With rVV10, we obtain for graphite (C) [P6_3/mmc, No. 194] (strained +3.38% in shear between [1-100] and [11-20]) a minimum optical phonon frequency ω_min at the Γ point (imaginary modes negative) of 38.33 cm^-1.
With PBE+D3(BJ), we obtain for InN [F-43m, No. 216] ((001) biaxial strain, ε = -3%) a minimum optical phonon frequency ω_min at the Γ point (imaginary modes negative) of 453.9 cm^-1.
With PET-OMat-S (machine-learned potential), we obtain for Hf2Au [I4/mmm] (+4.5% biaxial strain in the (001) plane) a minimum optical phonon frequency ω_min at the Γ point (imaginary modes negative) of 81.71 cm^-1.
With DFT (PBE), we obtain for ReO3 [P6_322, No. 182] ((0001) biaxial strain, ε = -3%) a minimum optical phonon frequency ω_min at the Γ point (imaginary modes negative) of 195.1 cm^-1.
Calculations on InGaO3 [R3c] (+3% uniaxial strain along [0001]) with DFT (PBEsol) yield a minimum optical phonon frequency ω_min at the Γ point (imaginary modes negative) of 128.9 cm^-1.
With PBE+D4, we obtain for In3BaNaP4 [P-43m, No. 215] (remark: doubtful) a minimum optical phonon frequency ω_min at the Γ point (imaginary modes negative) of 60.37 cm^-1.
With revPBE, we obtain for SnSi7 [P-43m] a minimum optical phonon frequency ω_min at the Γ point (imaginary modes negative) of 99.99 cm^-1.
Calculations on ordered Ga0.5Al0.5P [P3m1, No. 156] (uniaxial [0001] strain of +3%, laterally clamped) with DFT (LDA) yield a minimum optical phonon frequency ω_min at the Γ point (imaginary modes negative) of 93.80 cm^-1.
Calculations on CuRbTe [P4/nmm, No. 129] (+1% equibiaxial strain in (001), other strain components zero) with DFT (PBE) yield a minimum optical phonon frequency ω_min at the Γ point (imaginary modes negative) of -28.74 cm^-1.
Calculations on ordered RuGe0.25Si0.75 [R3, No. 146] with PET-OMat-S (machine-learned potential) yield a minimum optical phonon frequency ω_min at the Γ point (imaginary modes negative) of 136.2 cm^-1.
Calculations on In5PAs2Sb2 [Imm2, No. 44] with SevenNet-l3i5 (machine-learned potential) yield a minimum optical phonon frequency ω_min at the Γ point (imaginary modes negative) of 31.67 cm^-1.
Calculations on Ta2Mg4S9 [P-3c1, No. 165] with MACE-MPA-0 (machine-learned potential) yield a minimum optical phonon frequency ω_min at the Γ point (imaginary modes negative) of 31.93 cm^-1.